First-principles data

With DFT-LDA, we obtain for SnTe (space group F-43m) (remark: doubtful: it includes the strain energy of another functional's geometry) a structural energy difference relative to the Cmcm form of 343.5 meV atom⁻¹. With PW91, we obtain for zinc blende AgCl (remark: doubtful: it includes the strain energy of another functional's geometry) a structural energy difference relative to the Cmcm form of -53.76 meV atom⁻¹.